crystal, symmetry, case, theory, remark, result
Pb4Ta2O9, "P63/m, no. 176", -, hybrid DFT (HSE06), without LO-TO splitting, top zone-centre optical mode 802 cm-1
BaPt3B2, "P6/mmm, no. 191", -, r²SCAN+SOC, -, heat of formation -0.4 eV atom⁻¹
Mg2Zn2SeTe3, "Cm, no. 8", -, B3LYP, -, calculated direct band gap 2.545 eV
BaZnSi, P-6m2, -, DFT (PBEsol), -, Debye temperature (elastic) 287.1 K
LaIrZn, "P-6m2, no. 187", -, hybrid DFT (HSE06), -, calculated band gap 0.0 eV
BaSrPt2O6, Amm2, -, MACE-MPA-0 (machine-learned potential), -, bulk modulus B_0 123 GPa
SnGeTiO6, P312, -, PBEsol+DMFT, -, largest long-lived d-shell local moment in the paramagnetic state 0.000 μ_B; largest instantaneous d-shell magnetic moment 1.147 μ_B
SrSnSeO6, "P312, no. 149", -, hybrid DFT (HSE06), -, heat of formation -1.6 eV atom⁻¹
Zn3Y2Mn, P4/mmm, -, hybrid DFT (HSE06), -, magnetization M 0.6 Bohr magnetons per atom
monoclinic zinc tungstate, -, uniaxially strained by -2.4% along [001], DFT (LDA), -, "total energy per atom referenced to zero strain 4.283 meV/atom; σ (uniaxial, tension positive) -5.316 GPa"
Ba10InGa, "I4/mmm, no. 139", -, r²SCAN+SOC, -, volume per atom 56 Å³ per atom
LiZn2InO4, I-42m, -, hybrid DFT (HSE06), -, bulk modulus B_0 105 GPa
Li2MgSnTe4, P2/m, -, vdW-DF2, -, volume per atom 30 Å³ per atom
rhombohedral perovskite potassium niobium oxide, -, uniaxially strained by +1.5% along [11-20], r²SCAN+rVV10, -, calculated direct band gap 3.447 eV
GaAlSTe2, "Cc, no. 9", -, DFT (r2SCAN), -, mean Te–neighbor distance (3 nearest neighbors) 2.661 Å
AgNi2AlO4, I-42m, +2.4% biaxial strain in the (110) plane, LDA+U, doubtful: the cell isn't fully relaxed, magnetization M 0.5 Bohr magnetons per atom